Computed values

CaHfGeO₅ (C2/c) by DFT-r2SCAN (remark: has imaginary modes) => optical permittivity ε_opt 3.53, ionic dielectric constant 18.0, refr. index 1.88, linear birefringence 0.060, R (below Eg) 0.093, optical polarizability 11.6 Å³ per formula unit